{"compound": "cubic IrMoZrHf", "space_group": "#216", "system": "(110) facet, slab thickness = 9.2 Å", "method": "r²SCAN+SOC", "electronic density of states near the Fermi level (within about 0.2 eV) [states/eV per atom]": 0.965}
{"compound": "trigonal Sn4ZrS6Se4", "space_group": "#156", "system": "Te incorporated on the S sublattice (site 4 of 6), 1 of 18 replaced", "method": "r²SCAN+D3(BJ)", "a-axis length [angstrom]": 3.738, "cell parameter along the c axis [angstrom]": 30.45, "avg. dopant–NN distance (3 neighbors) [angstrom]": 2.871, "lattice volume change on a per-atom basis [%]": 1.628}
{"compound": "Ta3W", "space_group": "P4/mmm", "system": "neutral Ta vacancy (next to 4 Ta and 4 W), 32-atom cell, W-rich", "method": "HSE06", "remark": "doubtful: it includes the strain energy of another functional's geometry", "formation energy E_f [eV]": 3.89}
{"compound": "KAuO2", "space_group": "Cmcm", "system": "(100) surface, 4.3 Å film", "method": "HSE06", "average distance from each atom to its closest neighbor [angstrom]": 2.127, "slab thickness between the outermost nuclei [angstrom]": 2.374, "minimum interatomic distance [angstrom]": 1.982}
{"compound": "Ba4Pd3", "space_group": "I-43d", "system": "neutral Ba interstitial, 28-atom cell, Ba-rich", "method": "PET-OMat-S (machine-learned potential)", "formation energy E_f [eV]": 1.80}
{"compound": "tetragonal Ga4Co5Cr", "space_group": "#123", "method": "r2SCAN", "lowest optical-branch frequency at the BZ center (negative for an imaginary mode) [1/cm]": 83.50}
{"compound": "Fe8Co5Ni3", "space_group": "P4mm", "system": "Ru substituting for Fe (site 8 of 8), 12.5% Ru", "method": "LDA", "electronic density of states near the Fermi level (within about 0.4 eV) [states/eV per atom]": 1.366, "spin polarisation near the Fermi level [%]": -58.24, "net magnetic moment of the simulation cell (spin only) [Bohr magnetons]": 28.54, "largest local spin magnetic moment μ_spin [Bohr magnetons]": 2.648}
{"compound": "CdGa2Se2Te2", "space_group": "P1", "system": "Si substituting for Ga (site 1 of 2), 1 in 10", "method": "PBEsol", "calculated largest eigenvalue gap in the neighborhood of the Fermi level [eV]": 1.123, "calculated HOMO-LUMO gap [eV]": 0.000}